Computed values

Sr2CuCrO3S (P4/nmm) / r2SCAN+rVV10 / G-modulus 65 GPa / elastic modulus 162 GPa
Rb2SnTe5 (I4/mcm) / HSE06 / calculated bandgap 1.1 eV
Mg2Al2Se5 (P-3m1) / rev-vdW-DF2 / magnetic moment per atom 0.0 μB per atom
Zr2BS MAX phase / PBEsol / average surface energy γ_avg of the Wulff particle 1.89 J/m² / surface area fraction of the dominant form on the equilibrium crystal shape 41 % / equilibrium morphology flatness 1.02 / Wulff shape elongation 1 / sphericity (Wulff construction) 0.94 / ΔEf (5 nm particle) -1.056 eV atom⁻¹
AgHg8Zn7O16 (P-1) / r2SCANh / ΔEf -0.8 eV atom⁻¹
BaTa6O16 (Amm2), Sn on Ta's site / the study of a defect (r2SCAN, against HSE06's band edges, with one trapped carrier's self-interaction removed) / defect formation energy at mid-gap under the most favorable growth conditions 0.48 eV
CrHf15O32 (P1) / HSE06 / calculated bandgap 2.9 eV
Ti2CoSi2 (C2/m) / r2SCAN / bulk modulus K 167 GPa
monoclinic Sr2CdWO6, (011) facet / r2SCAN / γ_surf 1.1 J/m²
Bi3Al5O12 (Ia-3d) / HSE06 / calculated bandgap 4.4 eV
Ta5GaSn2 (I4/mcm) / PBEsol / ΔEf -0.1 eV atom⁻¹
Fe3Pd5 (Cmmm), (221) facet / RPBE / adsorption energy of atomic hydrogen at the GGA-RPBE level -0.26 eV / adsorption energy of atomic sulfur at the GGA-RPBE level -1.532 eV / RPBE adsorption energy difference E_ads(H) − E_ads(S) 1.27 eV
TlFeF6 (R-3) / HSE06 / ΔEf -2.3 eV atom⁻¹
CeIn2Bi (P4/mmm), (111) facet / RPBE / adsorption energy of atomic hydrogen at the GGA-RPBE level 0.20 eV / OH adsorption energy (RPBE) -1.03 eV / RPBE adsorption energy difference ΔE_H − ΔE_OH 1.24 eV
Au2ZnAl (Fm-3m) / r2SCAN / volume 16 Å³/atom
YCuGe (P6_3/mmc), (0001) facet / r2SCAN / vacuum work function 2.1 eV